- zinc-blende AlAs (F-43m), Al on As's site, net spin 2 μB at charge +2 and 3 μB at charge +1: r2SCAN (remark: one charge is never the lowest (negative U); one charge would lose its carrier to a band) mass-weighted displacement ΔQ between the charge states (+2/+1) 2.53 amu^½ Å, largest displacement of an atom between the charge states (+2/+1) 0.33 Å
- HfO2 (Pca21), In on Hf's site, net spin 1 μB at charge 0 and 0 μB at charge -1: HSE06 (remark: the same atoms are lower as another defect) mass-weighted displacement ΔQ between the charge states (0/-1) 3.32 amu^½ Å, largest displacement of an atom between the charge states (0/-1) 0.24 Å
- 4H-SiC (P63mc), C on Si's site next to F on C's site, on the hexagonal site of Si and the quasi-cubic site of C, net spin 0 μB at charge +1 and 1 μB at charge 0: DD-r2SCAN (remark: may be a broken-symmetry spin state) mass-weighted displacement ΔQ between the charge states (+1/0) 4.86 amu^½ Å, largest displacement of an atom between the charge states (+1/0) 0.79 Å
- tetragonal strontium titanium oxide, Au at the Ti position (AuTi), net spin 1 μB at charge 0 and 0 μB at charge -1: HSE06 (remark: one charge is never the lowest (negative U); depends on the cell's size; may include a distortion of the host itself) mass-weighted displacement ΔQ between the charge states (0/-1) 3.81 amu^½ Å, largest displacement of an atom between the charge states (0/-1) 0.36 Å
- HfZrO₄ (HZO) (Pc), La–vacancy complex (LaZr–VO), on the O site with 1 Hf + 2 Zr neighbours at a mean 2.11 Å, net spin 1 μB at charge 0 and 0 μB at charge -1: r2SCAN mass-weighted displacement ΔQ between the charge states (0/-1) 1.99 amu^½ Å, largest displacement of an atom between the charge states (0/-1) 0.12 Å
- near-interfacial V_O in an amorphous La₂O₃/SiO₂ bilayer, both layers amorphous, 4.6 Å into the amorphous SiO2 from interface 2, at a site bonded to 2 Si: HSE06 (remark: one site in one model; one charge is only metastable; the defect moves or rebonds away from this site; includes a wider rearrangement of the stack; not converged with the cell's size; an unsure charge correction; this method missed its lab check; includes rebonding) mass-weighted displacement ΔQ between the charge states (+2/+1) 37.3 amu^½ Å
- GaP (gallium(III) phosphide), Re at the Ga position (ReGa), net spin 1 μB at charge +1 and 0 μB at charge 0: HSE06 mass-weighted displacement ΔQ between the charge states (+1/0) 0.99 amu^½ Å, largest displacement of an atom between the charge states (+1/0) 0.04 Å
- ZnO (zinc(II) oxide), Au at the Zn position (AuZn), net spin 1 μB at charge +2 and 0 μB at charge +1: HISS mass-weighted displacement ΔQ between the charge states (+2/+1) 2.33 amu^½ Å, largest displacement of an atom between the charge states (+2/+1) 0.17 Å